Simulation summary

With PBEsol, we obtain for a Ga_Sn center (next to 3 S and 3 Se) in Pb3Sn3S4Se2 [P-1, No. 2] (1 out of 9) a substitution energy of 0.48 eV. With PBEsol, we obtain for a Pt_Ni center in ZrNiCuZn [F-43m, No. 216] (1 out of 8) a substitution energy of -0.89 eV. With HSE06, we obtain for a P_B center in W3B2 [P4/mbm, No. 127] (1 out of 12) a substitution energy of 1.67 eV. Calculations on a P_O center (next to 2 Ru and 1 W) in RuWO5 [Amm2, No. 38] (1 out of 20) with r2SCAN yield a substitution energy of 4.00 eV. With HSE06, we obtain for an Y_Sr center in tetragonal SrTiO3 (1 out of 8) a substitution energy of -0.18 eV. Calculations on an Ag_Mg center in Ca4MgIn3 [R-3m, No. 166] (1 out of 4) with r²SCAN+SOC yield a substitution energy of -0.18 eV. Calculations on a P_N center in RbVN2 [Fd-3m, No. 227] (1 out of 16) with SOGGA (remark: doubtful: the cell's symmetry or starting geometry may have kept it from a lower structure) yield a substitution energy of 1.76 eV. Calculations on a Ni_Si center in La4Si2Sb [I-42d, No. 122] (1 out of 8) with r2SCAN yield a substitution energy of 1.69 eV.